First-principles data

Calculations on one sulfur atom introduced into the amorphous WN structure (one cell, deepest site, neighbors: W (2.33 Å), W (2.39 Å), W (2.46 Å), W (2.68 Å), ZPE excluded) with r2SCAN (remark: not checked against measurements; the glass itself settled at a site, which makes this unsure; a most stable site has a host atom moved to another place, and a lower one may have been missed; a learned potential made the glass) yield an absorption energy per atom at the most stable site relative to triplet-state S2 gas of -0.93 eV.
With r2SCAN, we obtain for one nitrogen atom introduced into the amorphous MoN structure (one cell, lowest-energy site, Mo neighbor distances 2.08, 2.10, 2.10, 2.19, 2.26, 2.34 Å, no zero-point correction) (remark: not checked against measurements; a learned potential made the glass) a solution energy per atom at the most stable site relative to N2 gas of -0.70 eV.
Calculations on an extra F atom in amorphous Ru37Ta37N26 (mean over cells, without zero-point energy) with PBEsol on rescaled r2SCAN geometries (remark: not checked against measurements; a most stable site has a host atom moved to another place, and a lower one may have been missed; a learned potential made the glass) yield a solution energy per atom at the most stable site relative to F2 gas of -3.08 eV.
With r2SCAN, we obtain for one hydrogen atom introduced into the amorphous Ti42C17N41 structure (averaged over supercells, no ZPE correction) (remark: not checked against measurements; a learned potential made the glass) a solution energy per atom at the most stable site relative to H2 gas of -0.53 eV.